Calculated properties

At the DFT (r2SCAN) level, the (100) surface of Rh5CoMg2B2 in P4/mbm, tetragonal (terminated by Rh over Mg) shows a moment within spheres of topmost atoms (Co) of 2.27 μB.
At the r2SCAN+U+rVV10 level, the (01-1) surface of Cr3In2F8 in P-1, triclinic (terminated by In (out of InF) over F, F, Cr, InF, F, Cr, F, F (out of InF) and Cr) shows a moment within spheres of topmost atoms (Cr) of 2.98 μB.
According to r2SCAN+rVV10, the (10-1) surface of C8H18Cu3N12O6S2 in P-1, triclinic (terminated by N over CuHO) has a moment within spheres of topmost atoms (Cu) of 0.53 μB.
At the DFT (r2SCAN) level, the (001) surface of Ti4NiIr3 in I4/mmm (ending in half a plane of Ir over 2 Ti, NiIr, 2 Ti, 2 Ir and 2 Ti) shows a moment within spheres of topmost atoms (Ni) of 0.00 μB.
According to r2SCAN+rVV10, the (01-1) surface of C18H10CuN4O4 in P-1 (ending in H (out of CuCONH) over CH, CH (out of C2H), C (out of C2H), N, C, CuCON (out of CuCONH) and C) has a moment within spheres of topmost atoms (Cu) of 0.61 μB.
At the r2SCAN+U level, the (11-1) surface of clinopyroxene CoSrGe2O6 (terminated by SrO over O) shows a moment within spheres of topmost atoms (Co) of 2.54 μB.
According to DFT (r2SCAN), the (11-20) surface of Fe(IO3)3 in P63 (ending in half a plane of Fe over O) has a moment within spheres of topmost atoms (Fe) of 3.61 μB.
According to r2SCAN+U, the (010) surface of FeRbP2O7 in P21/c, monoclinic (terminated by half a plane of O over O, O, O, FePO, P, Rb, O, O, O, O, Rb, P, FePO, O, O, O and 2 O) has a moment within spheres of topmost atoms (Fe) of 3.80 μB.
According to DFT (r2SCAN), the (10-1) surface of V2Mg2CuO8 in P21/c, monoclinic (terminated by O over O and O) has a moment within spheres of topmost atoms (Cu) of 0.60 μB.
According to DFT (r2SCAN), the (10-11) surface of delafossite CuEuO2 (terminated by half a plane of Eu over O) has a moment within spheres of topmost atoms (Eu) of 6.17 μB.
At the r2SCAN+U level, the (110) surface of RuCoBa2O6 in C2/m, monoclinic (terminated by half a plane of Co over Ba) shows a moment within spheres of topmost atoms (Co) of 2.57 μB and a moment within spheres of topmost atoms (Ru) of 1.33 μB.
At the DFT (r2SCAN) level, the (110) surface of Sc2Mn3Ru in C2/m (ending in half a plane of Mn over Sc) shows a moment within spheres of topmost atoms (Mn) of 4.06 μB.
At the DFT (r2SCAN) level, the (100) surface of tetragonal MoFeSr2O6 in I4/m, tetragonal (terminated by half a plane of O over half a plane of O and Sr2FeMoO2) shows a moment within spheres of topmost atoms (Fe) of 3.31 μB.
At the r2SCAN+U level, the (100) surface of Li2CoSiO4 in Pna21 (ending in LiCoO2 over SiO) shows a moment within spheres of topmost atoms (Co) of 2.42 μB.
According to r2SCAN+U, the (111) surface of double perovskite MnNiLa2O6 in P21/c, monoclinic (terminated by 2 O over 2 O and O) has a moment within spheres of topmost atoms (Ni) of 1.62 μB and a moment within spheres of topmost atoms (Mn) of 2.61 μB.
At the DFT (r2SCAN) level, the (110) surface of RuMn2Si in F-43m, cubic (terminated by RuMn2Si over RuMn2Si) shows a moment within spheres of topmost atoms (Mn) of 3.78 μB.